Simulation summary

Crystal; Space group; Case; Functional; V/N [Å³ per atom]
tetragonal Pb2SnTiO6; No. 123; -; revPBE; 13.7
triclinic Co4TiSiO8; No. 1; -; PBE+U; 10.4
GaAl3O6; R-3; -; PBE; 9.1
rhombohedral Ru3WO8; No. 148; +2.4% equibiaxial strain in (0001); PBEsol; 9.8
monoclinic TaW3Ag; No. 8; uniaxial strain ∥ [001]: +1%; PBEsol; 16.3
orthorhombic BaPbTi2O6; No. 38; +0.75% equibiaxial strain in (001); PBE; 13.3
monoclinic Sc2In3AlN6; No. 6; uniaxial strain ∥ [100]: -2%; SevenNet-l3i5 (machine-learned potential); 11.8
Sr5Zr3Si8; C2; -; PBE; 23.8
trigonal CSn5; No. 156; -; PBE; 29.5
GeSi2O6; C222; at 9 GPa; rigid-ion Morse (force field); 14.0
rhombohedral lithium osmate; No. 167; -3% equibiaxial strain in (0001); PET-OMAD-S (machine-learned potential); 9.5
InAlN2; P3m1; +1% biaxial strain in the (11-20) plane; PBE; 13.5